Computed values

| Crystal | Case | Functional | Remark | Result |
|---|---|---|---|---|
| reaction in which HF2⁻, accompanied by NH4⁺, splits the Si–N bond of the silicon nitride model fragment Si(NH2)3-NHSiH3 in an aqueous medium | 3 additional explicit water molecules, 1 M preassociated etchant, associative pathway | B3LYP-D4/C-PCM | this method missed its lab check; probably overstates the barrier, as another protonated group would leave first; ωB97M-V's Si-N barriers are far below those from measured etch rates | free-energy increase ΔG at 25 °C between the two states identified by ωB97M-V as setting the barrier 40.1 kJ mol⁻¹ |
| amorphous MoO3 with 4.1 OH/nm² (model of the native oxide on Mo) | reaction [C2H3O2]* + HfCl4 → Cl* + [C2H3O2]HfCl3* at a full inhibitor layer of acetic acid (bound by AcOH + OH* → C2H3O2* + H2O; 4.1 per nm²), 1.46 nm² periodic slab, gas held at 10 Pa | transition-state theory on optB88-vdW//r2SCAN+rVV10 | not checked against measurements; a lower path may exist; a structure isn't fully relaxed; a surface atom is drawn up, over an unknown barrier; from a constrained structure, not a true saddle; in the adsorbed product the ligand only bridges to the surface; one patch of a glass that a learned potential made; other bonds change too; the reference layer relaxed to a lower form; with estimated vibrations | log10 of the backward rate constant (s⁻¹) at 250 °C 6.4 |
| fluorinated monoclinic HfO2(-111), with 18.3 F per nm² | ligand transfer F* + SiCl4 → Cl* + SiFCl3, which hands Cl to a top Hf atom (originally bonded to 5 F and 3 O), 1.31 nm² cell | ωB97M-V//r2SCAN+rVV10 | r2SCAN+rVV10 missed its lab check on barriers; other bonds change too; the product has a lower form; the starting site has a lower form; the surface is metastable, as it has a lower form | overall energy barrier, desorption included (largest energy rise from any state to any later state) 1.20 eV |
| gaseous Si(NMe2)(OMe) | name: (dimethylamido)(methoxo)silicon | ωB97M-V//ωB97X-D3(BJ) | - | positive-ion energy change on relaxing from the neutral's geometry -0.55 eV |
| amorphous In-Ga-Zn oxide (In:Ga:Zn = 1:1:2) | O atom (bonded to 1 Ga and 2 Zn; 3.57 Å from the defect) at an O vacancy holding two H (charge +2; as one H on metal and a hydroxyl; the missing O was bonded to 1 In and 3 Zn; nearest metals Zn at 2.0 Å, Zn at 2.0 Å, In at 2.1 Å, Zn at 2.4 Å and Zn at 3.6 Å) | LAK on r2SCAN geometries | such values missed their lab check; a learned potential made the glass | ¹⁷O C_Q 4.58 MHz |
| AlMe3 adsorbed on bare α-Al2O3(0001) | coverage 0.73 per nm², intact | rev-vdW-DF2//r2SCAN+rVV10 | not checked against measurements; at best metastable, as a reacted form is lower in r2SCAN+rVV10 | adsorption energy with respect to half a free trimethylaluminium dimer -3.08 eV |
| hydrogenated amorphous SiCN with 39 atomic percent hydrogen (simulated as Si36N22C28H54) | reaction Si-C + H2O → Si-OH + H-C of one molecule with one Si-C bond, lowest among the bonds of this kind examined | PBE0-D3(BJ) on r2SCAN+rVV10 geometries | the same calculation in r2SCAN+rVV10 missed its lab check on reaction energies; the glass is a bond-switching model | ΔE_rxn (vs. free molecule + empty glass, negative = favourable) -2.03 eV |
| SiH3Cl* → SiH2Cl* + H* on Si-terminated HfSi(210) (b < c < a) | - | r2SCAN+rVV10//rev-vdW-DF2 | not checked against measurements | reaction energy relative to isolated adsorbed species, without coadsorbate interactions 0.07 eV |